compound; space group; method; result
La3Rh4Ge4; I-43m; r2SCAN; mean atomic volume 21 A^3/atom
PdRh2Te6; P-31m; r2SCAN+rVV10; "stiffness coefficient c11 117 GPa; stiffness coefficient c12 61.4 GPa; stiffness coefficient c13 37.5 GPa; stiffness coefficient c33 70.3 GPa; stiffness coefficient c44 24.3 GPa; stiffness coefficient c15 6.3 GPa"
Ba3Sr4Ag4; Immm; r2SCAN; "mean Ba Bader volume 36.0 Å³; mean Sr Bader volume 29.6 Å³; mean Ag Bader volume 52.0 Å³"
C13H8N3O7Re; P-1; r2SCAN+rVV10; "convex hull distance ΔE_hull 190 meV atom⁻¹; cohesive energy 5.50 eV per atom; crystal density 2.33 g/cm3; formation energy per atom including spin-orbit coupling -0.463 eV per atom"